We ran PBEsol on HSE06 geometries on a defect pair of a lithium interstitial defect and lanthanum on the hafnium site (Liᵢ–La_Hf) in m-hafnia (charge +2, spin 1, about C1 symmetry, nucleus: Hf with 7 O at 2.04 to 2.20 Å and 1 Li at 2.51 Å, 2.08 Å from the atom with the most spin) (remark: the isotropic part lacks core polarization) and found that its isotropic ¹⁷⁷Hf hyperfine coupling a is -9.01 MHz and its axial ¹⁷⁷Hf hyperfine coupling b (A∥ = a + 2b) is 0.22 MHz.